Calculated properties

Cr2Ga [#139] by PBEsol → stiffness matrix element C44 101.3 GPa, highest Γ-point phonon frequency of the simulation cell 367.3 1/cm, Poisson's ratio from the Hill-averaged bulk and shear moduli 0.285, longitudinal sound velocity vl (polycrystalline) 6.650 km/s, S-wave velocity of the polycrystalline material 3.648 km/s, Debye temperature ΘD from the average sound velocity 527.6 K
BaLu2O2 [#139] by SevenNet-0 (machine-learned potential) → stiffness matrix element C44 12.11 GPa, highest Γ-point phonon frequency of the simulation cell 433.1 1/cm, Poisson's ratio from the Hill-averaged bulk and shear moduli 0.352, longitudinal sound velocity vl (polycrystalline) 3.061 km/s, S-wave velocity of the polycrystalline material 1.464 km/s, Debye temperature ΘD from the average sound velocity 169.8 K
Co4Rh [#87] by PET-OMat-S (machine-learned potential) → stiffness matrix element C44 126.3 GPa, highest Γ-point phonon frequency of the simulation cell 225.8 1/cm, Poisson's ratio from the Hill-averaged bulk and shear moduli 0.255, longitudinal sound velocity vl (polycrystalline) 5.123 km/s, S-wave velocity of the polycrystalline material 2.937 km/s, Debye temperature ΘD from the average sound velocity 428.3 K
MnCrB4 [#191], 2 + 2 superlattice by r2SCAN (remark: doubtful) → stiffness matrix element C44 133.2 GPa, μ_orb of the most magnetic element 0.003 Bohr magnetons, Poisson's ratio from the Hill-averaged bulk and shear moduli 0.186, longitudinal sound velocity vl (polycrystalline) 9.172 km/s, S-wave velocity of the polycrystalline material 5.698 km/s, Debye temperature ΘD from the average sound velocity 940.9 K